DFT results

formula	space group	functional	calculated E$_{g}$ [eV]
Bi$_{2}$P$_{2}$Te$_{4}$IBr$_{3}$	Cm	evGW@r²SCAN	1.08